{"formula": "Sn5Cu2Ca5", "sg": "Immm", "xc": "r2SCAN meta-GGA", "44 component of the elastic stiffness tensor in Voigt notation [GPa]": 18.5, "55 component of the elastic stiffness tensor in Voigt notation [GPa]": 39.9, "66 component of the elastic stiffness tensor in Voigt notation [GPa]": 35.2}
{"formula": "C7H8AuBrN2", "sg": "P-1", "xc": "r²SCAN+rVV10", "24 component of the elastic stiffness tensor in Voigt notation [GPa]": -2.7, "25 component of the elastic stiffness tensor in Voigt notation [GPa]": -2.0, "26 component of the elastic stiffness tensor in Voigt notation [GPa]": -0.4, "34 component of the elastic stiffness tensor in Voigt notation [GPa]": 5.5, "35 component of the elastic stiffness tensor in Voigt notation [GPa]": 2.8, "36 component of the elastic stiffness tensor in Voigt notation [GPa]": 0.6}
{"formula": "AuPt2Sr3", "sg": "Cmmm", "xc": "r2SCAN meta-GGA", "44 component of the elastic stiffness tensor in Voigt notation [GPa]": 23.9, "55 component of the elastic stiffness tensor in Voigt notation [GPa]": 22.7, "66 component of the elastic stiffness tensor in Voigt notation [GPa]": 25.7}
{"formula": "Nb4GeB", "sg": "P4/mcc", "xc": "r2SCAN meta-GGA", "11 component of the elastic stiffness tensor in Voigt notation [GPa]": 357, "12 component of the elastic stiffness tensor in Voigt notation [GPa]": 118, "13 component of the elastic stiffness tensor in Voigt notation [GPa]": 142, "33 component of the elastic stiffness tensor in Voigt notation [GPa]": 332, "44 component of the elastic stiffness tensor in Voigt notation [GPa]": 143, "66 component of the elastic stiffness tensor in Voigt notation [GPa]": 139}
{"formula": "Ti6Sn5", "sg": "Immm", "xc": "r2SCAN meta-GGA", "44 component of the elastic stiffness tensor in Voigt notation [GPa]": 66.7, "55 component of the elastic stiffness tensor in Voigt notation [GPa]": 64.4, "66 component of the elastic stiffness tensor in Voigt notation [GPa]": 64.4}
{"formula": "Ti2ScO5", "sg": "Cc", "xc": "r²SCAN+U", "46 component of the elastic stiffness tensor in Voigt notation [GPa]": 3.2}
{"formula": "Cs3VO8C", "sg": "Cm", "xc": "r2SCAN meta-GGA", "44 component of the elastic stiffness tensor in Voigt notation [GPa]": 12.9, "55 component of the elastic stiffness tensor in Voigt notation [GPa]": 10.8, "66 component of the elastic stiffness tensor in Voigt notation [GPa]": 5.5, "15 component of the elastic stiffness tensor in Voigt notation [GPa]": -0.5, "25 component of the elastic stiffness tensor in Voigt notation [GPa]": -1.0, "35 component of the elastic stiffness tensor in Voigt notation [GPa]": -1.0}
{"formula": "SrAgAuGa2", "sg": "Imm2", "xc": "r2SCAN meta-GGA", "44 component of the elastic stiffness tensor in Voigt notation [GPa]": 15.1, "55 component of the elastic stiffness tensor in Voigt notation [GPa]": 26.5, "66 component of the elastic stiffness tensor in Voigt notation [GPa]": 13.8}
{"formula": "In2RhCa", "sg": "Cmcm", "xc": "r2SCAN meta-GGA", "11 component of the elastic stiffness tensor in Voigt notation [GPa]": 95.6, "12 component of the elastic stiffness tensor in Voigt notation [GPa]": 51.5, "13 component of the elastic stiffness tensor in Voigt notation [GPa]": 82.0, "22 component of the elastic stiffness tensor in Voigt notation [GPa]": 90.2, "23 component of the elastic stiffness tensor in Voigt notation [GPa]": 47.0, "33 component of the elastic stiffness tensor in Voigt notation [GPa]": 101}
{"formula": "C9H10EuN3O9", "sg": "P-1", "xc": "r²SCAN+rVV10", "11 component of the elastic stiffness tensor in Voigt notation [GPa]": 48.7, "12 component of the elastic stiffness tensor in Voigt notation [GPa]": 25.3, "13 component of the elastic stiffness tensor in Voigt notation [GPa]": 25.9, "22 component of the elastic stiffness tensor in Voigt notation [GPa]": 30.9, "23 component of the elastic stiffness tensor in Voigt notation [GPa]": 20.7, "33 component of the elastic stiffness tensor in Voigt notation [GPa]": 43.5}
{"formula": "η-Ni2Ti4N", "xc": "r2SCAN meta-GGA", "11 component of the elastic stiffness tensor in Voigt notation [GPa]": 335, "12 component of the elastic stiffness tensor in Voigt notation [GPa]": 125, "44 component of the elastic stiffness tensor in Voigt notation [GPa]": 90.8}
{"formula": "NiCo2", "sg": "P-3m1", "xc": "r2SCAN meta-GGA", "11 component of the elastic stiffness tensor in Voigt notation [GPa]": 411, "12 component of the elastic stiffness tensor in Voigt notation [GPa]": 156, "13 component of the elastic stiffness tensor in Voigt notation [GPa]": 117, "33 component of the elastic stiffness tensor in Voigt notation [GPa]": 421, "44 component of the elastic stiffness tensor in Voigt notation [GPa]": 88.4, "14 component of the elastic stiffness tensor in Voigt notation [GPa]": -43.0}
{"formula": "ordered NbSe0.5S1.5", "sg": "R-3m", "xc": "r²SCAN+rVV10", "11 component of the elastic stiffness tensor in Voigt notation [GPa]": 154, "12 component of the elastic stiffness tensor in Voigt notation [GPa]": 36.0, "13 component of the elastic stiffness tensor in Voigt notation [GPa]": 10.6, "33 component of the elastic stiffness tensor in Voigt notation [GPa]": 49.6, "44 component of the elastic stiffness tensor in Voigt notation [GPa]": 7.4, "14 component of the elastic stiffness tensor in Voigt notation [GPa]": -0.1}
{"formula": "Zn8Mg3Y3", "sg": "Immm", "xc": "r2SCAN meta-GGA", "44 component of the elastic stiffness tensor in Voigt notation [GPa]": 48.0, "55 component of the elastic stiffness tensor in Voigt notation [GPa]": 39.1, "66 component of the elastic stiffness tensor in Voigt notation [GPa]": 57.1}
{"formula": "CuDyS2", "sg": "Pnma", "xc": "r2SCAN meta-GGA", "11 component of the elastic stiffness tensor in Voigt notation [GPa]": 114, "12 component of the elastic stiffness tensor in Voigt notation [GPa]": 47.7, "13 component of the elastic stiffness tensor in Voigt notation [GPa]": 64.2, "22 component of the elastic stiffness tensor in Voigt notation [GPa]": 138, "23 component of the elastic stiffness tensor in Voigt notation [GPa]": 50.0, "33 component of the elastic stiffness tensor in Voigt notation [GPa]": 137}
{"formula": "SnZnP14", "sg": "Pnma", "xc": "r2SCAN meta-GGA", "11 component of the elastic stiffness tensor in Voigt notation [GPa]": 34.9, "12 component of the elastic stiffness tensor in Voigt notation [GPa]": 7.7, "13 component of the elastic stiffness tensor in Voigt notation [GPa]": 7.4, "22 component of the elastic stiffness tensor in Voigt notation [GPa]": 183, "23 component of the elastic stiffness tensor in Voigt notation [GPa]": 18.0, "33 component of the elastic stiffness tensor in Voigt notation [GPa]": 45.2}
{"formula": "SnCu2BaSe4", "sg": "Ama2", "xc": "r²SCAN+rVV10", "44 component of the elastic stiffness tensor in Voigt notation [GPa]": 19.3, "55 component of the elastic stiffness tensor in Voigt notation [GPa]": 23.4, "66 component of the elastic stiffness tensor in Voigt notation [GPa]": 21.9}
{"formula": "TaY5N6", "sg": "C2/m", "xc": "r2SCAN meta-GGA", "46 component of the elastic stiffness tensor in Voigt notation [GPa]": 7.8}
{"formula": "AgTi4P6O24", "sg": "P-1", "xc": "r2SCAN meta-GGA", "24 component of the elastic stiffness tensor in Voigt notation [GPa]": -7.5, "25 component of the elastic stiffness tensor in Voigt notation [GPa]": -5.2, "26 component of the elastic stiffness tensor in Voigt notation [GPa]": -4.1, "34 component of the elastic stiffness tensor in Voigt notation [GPa]": 0.2, "35 component of the elastic stiffness tensor in Voigt notation [GPa]": -0.4, "36 component of the elastic stiffness tensor in Voigt notation [GPa]": -3.2}
{"formula": "Ag2BaF8", "sg": "I-4", "xc": "r2SCAN meta-GGA", "16 component of the elastic stiffness tensor in Voigt notation [GPa]": -2.8}
{"formula": "AlMo3V4", "sg": "P4/mmm", "xc": "r2SCAN meta-GGA", "11 component of the elastic stiffness tensor in Voigt notation [GPa]": 312, "12 component of the elastic stiffness tensor in Voigt notation [GPa]": 183, "13 component of the elastic stiffness tensor in Voigt notation [GPa]": 149, "33 component of the elastic stiffness tensor in Voigt notation [GPa]": 333, "44 component of the elastic stiffness tensor in Voigt notation [GPa]": 51.7, "66 component of the elastic stiffness tensor in Voigt notation [GPa]": 102}
{"formula": "HfCuBiS4", "sg": "Imma", "xc": "r2SCAN meta-GGA", "11 component of the elastic stiffness tensor in Voigt notation [GPa]": 126, "12 component of the elastic stiffness tensor in Voigt notation [GPa]": 40.1, "13 component of the elastic stiffness tensor in Voigt notation [GPa]": 47.5, "22 component of the elastic stiffness tensor in Voigt notation [GPa]": 98.7, "23 component of the elastic stiffness tensor in Voigt notation [GPa]": 55.2, "33 component of the elastic stiffness tensor in Voigt notation [GPa]": 120}
{"formula": "Pt3RhTa4", "sg": "C2/m", "xc": "r2SCAN meta-GGA", "44 component of the elastic stiffness tensor in Voigt notation [GPa]": 184, "55 component of the elastic stiffness tensor in Voigt notation [GPa]": 130, "66 component of the elastic stiffness tensor in Voigt notation [GPa]": 161, "15 component of the elastic stiffness tensor in Voigt notation [GPa]": 5.8, "25 component of the elastic stiffness tensor in Voigt notation [GPa]": -33.9, "35 component of the elastic stiffness tensor in Voigt notation [GPa]": 42.6}
{"formula": "Sc4Sb3As", "sg": "Cmmm", "xc": "r2SCAN meta-GGA", "11 component of the elastic stiffness tensor in Voigt notation [GPa]": 132, "12 component of the elastic stiffness tensor in Voigt notation [GPa]": 28.0, "13 component of the elastic stiffness tensor in Voigt notation [GPa]": 65.0, "22 component of the elastic stiffness tensor in Voigt notation [GPa]": 168, "23 component of the elastic stiffness tensor in Voigt notation [GPa]": 28.6, "33 component of the elastic stiffness tensor in Voigt notation [GPa]": 129}
{"formula": "B2 RuPu", "xc": "r2SCAN meta-GGA", "11 component of the elastic stiffness tensor in Voigt notation [GPa]": 145, "12 component of the elastic stiffness tensor in Voigt notation [GPa]": 116, "44 component of the elastic stiffness tensor in Voigt notation [GPa]": 27.8}
{"formula": "ZnIr2Ti", "sg": "Fm-3m", "xc": "r2SCAN meta-GGA", "11 component of the elastic stiffness tensor in Voigt notation [GPa]": 366, "12 component of the elastic stiffness tensor in Voigt notation [GPa]": 192, "44 component of the elastic stiffness tensor in Voigt notation [GPa]": 146}
{"formula": "InYSi", "sg": "Cmcm", "xc": "r2SCAN meta-GGA", "11 component of the elastic stiffness tensor in Voigt notation [GPa]": 119, "12 component of the elastic stiffness tensor in Voigt notation [GPa]": 50.1, "13 component of the elastic stiffness tensor in Voigt notation [GPa]": 55.1, "22 component of the elastic stiffness tensor in Voigt notation [GPa]": 92.8, "23 component of the elastic stiffness tensor in Voigt notation [GPa]": 46.5, "33 component of the elastic stiffness tensor in Voigt notation [GPa]": 131}
{"formula": "Rh3Mg", "sg": "Imm2", "xc": "r2SCAN meta-GGA", "11 component of the elastic stiffness tensor in Voigt notation [GPa]": 359, "12 component of the elastic stiffness tensor in Voigt notation [GPa]": 103, "13 component of the elastic stiffness tensor in Voigt notation [GPa]": 135, "22 component of the elastic stiffness tensor in Voigt notation [GPa]": 384, "23 component of the elastic stiffness tensor in Voigt notation [GPa]": 138, "33 component of the elastic stiffness tensor in Voigt notation [GPa]": 336}
{"formula": "NaAu(CN3S2)2·3H2O", "sg": "P-1", "xc": "r²SCAN+rVV10", "24 component of the elastic stiffness tensor in Voigt notation [GPa]": 4.0, "25 component of the elastic stiffness tensor in Voigt notation [GPa]": 0.7, "26 component of the elastic stiffness tensor in Voigt notation [GPa]": -0.9, "34 component of the elastic stiffness tensor in Voigt notation [GPa]": -4.3, "35 component of the elastic stiffness tensor in Voigt notation [GPa]": -2.7, "36 component of the elastic stiffness tensor in Voigt notation [GPa]": -0.4}
{"formula": "Ni3Cs2S4", "sg": "P63/mmc", "xc": "r²SCAN+rVV10", "11 component of the elastic stiffness tensor in Voigt notation [GPa]": 71.2, "12 component of the elastic stiffness tensor in Voigt notation [GPa]": 37.2, "13 component of the elastic stiffness tensor in Voigt notation [GPa]": 14.5, "33 component of the elastic stiffness tensor in Voigt notation [GPa]": 36.3, "44 component of the elastic stiffness tensor in Voigt notation [GPa]": 1.3}
{"formula": "Ag3CoLa4", "sg": "P4/mmm", "xc": "r2SCAN meta-GGA", "11 component of the elastic stiffness tensor in Voigt notation [GPa]": 71.0, "12 component of the elastic stiffness tensor in Voigt notation [GPa]": 37.2, "13 component of the elastic stiffness tensor in Voigt notation [GPa]": 48.4, "33 component of the elastic stiffness tensor in Voigt notation [GPa]": 79.6, "44 component of the elastic stiffness tensor in Voigt notation [GPa]": 23.5, "66 component of the elastic stiffness tensor in Voigt notation [GPa]": 22.4}
{"formula": "Na2Cd(SO4)2·4H2O", "sg": "P21/c", "xc": "r2SCAN meta-GGA", "46 component of the elastic stiffness tensor in Voigt notation [GPa]": -0.6}